Computed values

We ran LAK on BaSrNb2O6 (space group P4/mmm) (remark: doubtful: it includes the strain energy of another functional's geometry) and found that its formation energy per atom is -3.14 eV/atom.
When TaNb3Co12 (space group Pmm2) (-2.4% uniaxial strain along [010]) is calculated with LDA, the calculated band gap is 0.00 eV.
We ran PET-OMat-S (machine-learned potential) on TaNbNi2Al4 (space group Cm) and found that its lowest zone-centre optic mode frequency (negative when imaginary) is 71.80 1/cm.
When HfFe2 (space group Fd-3m) is calculated with LDA, the density of states N(E) averaged over approximately E_F ± 0.2 eV is 1.298 states/eV per atom, the spin polarization near E_F is -8.72 % and the maximum local spin moment is 1.419 μB.